compound  symmetry  functional  result
LaRu2Ga3  Cmcm, #63  r²SCAN  Ru quadrupolar coupling constant CQ (absolute value) 89.7 MHz; highest nuclear quadrupole resonance frequency of ruthenium 25.9 MHz
Rb2Mg3S4  Ibam, #72  r²SCAN+rVV10  S quadrupolar coupling constant CQ (absolute value) 2.01 MHz; highest nuclear quadrupole resonance frequency of sulfur 1.03 MHz